CsCl-type PdIn, ε_biax = -1% in the (111) plane | r²SCAN (remark: without LO-TO splitting) | top optical phonon 150 cm⁻¹
monoclinic Ag₂N₂C₂SO [Pm] | rVV10 (remark: without LO-TO splitting) | top optical phonon 2139 cm⁻¹